{"compound": "ScHfZn₂", "space_group": "No. 123", "method": "r2SCAN", "max. NQR freq. (Hf) [MHz]": 94.3, "principal EFG component Vzz at the Zn site [×10²¹ V/m²]": 0.28, "EFG asymmetry (Zn)": 0.78, "max. NQR freq. (Zn) [MHz]": 0.225}